Computed values

[optB86b-vdW] YBiO2I2 in P4mm, neutral I-on-Bi antisite, 24-atom cell, from the pure elements (remark: doubtful: it includes the strain energy of another functional's geometry): E_form = 3.80 eV
[SOGGA] Ta2Nb2VN5 in No. 187, neutral N self-interstitial, relative to the pure elements, supercell of 40 atoms (remark: doubtful: it includes the strain energy of another functional's geometry): E_form = 3.36 eV
[GGA-PBEsol] BaCuSn in P63/mmc, neutral Sn interstitial, 24-atom cell, from the pure elements (remark: doubtful: a label or description may not fit the structure that was computed): E_form = -0.39 eV
[SevenNet-0 (machine-learned potential)] CrPd14Te in No. 123, neutral Pd vacancy (site 2 of 5), relative to the pure elements, supercell of 32 atoms: E_form = 0.71 eV